MoC in P-6m2, Ni on Mo's site, rich limits set by the pure elements or spontaneous vacancies, ignoring other compounds; optB86b-vdW on r²SCAN geometries (remark: not checked against measurements); defect formation energy of dissolved Ni, Mo-rich chemical potentials, bulk Ni reference 3.02 eV; defect formation energy of dissolved Ni, C-rich chemical potentials, bulk Ni reference 2.57 eV